CaPt4Si2 [P42/mnm], Hf substituting for Ca, 1 in 4 by GGA-PBEsol => energy of substitution 0.85 eV
HfZrCr4 [F-43m], molybdenum-for-chromium substitution (MoCr), 1 in 16 by HSE06 => energy of substitution -1.15 eV
Ti2RuNiGe2 [Pmn21], In substituting for Ge (next to 1 Ni, 3 Ru and 5 Ti), 1 in 8 by OFR2 (remark: doubtful: it includes the strain energy of another functional's geometry) => energy of substitution 2.11 eV
RuAl2 [I4/mmm], silicon-for-ruthenium substitution (SiRu), 1 in 9 by PET-OMat-S (machine-learned potential) => energy of substitution 3.61 eV
WFeCo2 [P4/mmm], ruthenium-for-iron substitution (RuFe), 1 in 8 by r²SCAN+rVV10 (remark: doubtful: the cells may be in different spin or electronic states, so their differences needn't come from the stated change) => energy of substitution -0.40 eV
L10 NbIr, titanium-for-niobium substitution (TiNb), 1 in 16 by optB88-vdW (remark: doubtful: it includes the strain energy of another functional's geometry) => energy of substitution -0.48 eV
ZnV2O4 [I41/amd], Mn substituting for V, 1 in 8 by GGA-PBEsol => energy of substitution 1.75 eV
Pb7S3Se4 [Cm], As substituting for Se (site 1 of 4), 1 in 12 by GGA-PBEsol (remark: doubtful) => energy of substitution 1.68 eV
D022 VAl3 [I4/mmm], Ru substituting for Al (site 2 of 2), 1 in 27 by GGA-PBEsol => energy of substitution 0.62 eV
La2PtPd3Al4 [P-4m2], gallium-for-aluminum substitution (GaAl) (site 2 of 3), 1 in 16 by PET-OMat-S (machine-learned potential) => energy of substitution 0.12 eV
monoclinic Ga2S3, hafnium-for-gallium substitution (HfGa) (site 2 of 2), 1 in 12 by HSE06 (remark: doubtful: it includes the strain energy of another functional's geometry) => energy of substitution -0.30 eV
AcCd2BiO6 [R3], gold-for-cadmium substitution (AuCd) (site 2 of 2), 1 in 6 by SG4 => energy of substitution 2.73 eV
Ca5Pb3 [P63/mcm], Ag substituting for Pb, 1 in 12 by HSE06 (remark: doubtful) => energy of substitution 0.59 eV
BaCuBi [P-6m2], cadmium-for-copper substitution (CdCu), 1 in 8 by GGA-PBEsol => energy of substitution 0.04 eV
Ba2Pd4AuGe3 [P-4m2], copper-for-gold substitution (CuAu), 1 in 4 by optPBE-vdW (remark: doubtful: it includes the strain energy of another functional's geometry) => energy of substitution 0.39 eV
Pd3Ag [Cmmm], zinc-for-palladium substitution (ZnPd) (next to 4 Ag and 8 Pd), 1 in 27 by r²SCAN+D3(BJ) => energy of substitution -1.22 eV